First-principles data

- Nb6Si [C2/m, no. 12]: r2SCAN heat of formation -0.21 eV per atom
- BaSe2S [Cmm2, no. 35], (1 1 1) facet: r2SCAN+rVV10 surface energy 0.50 J/m²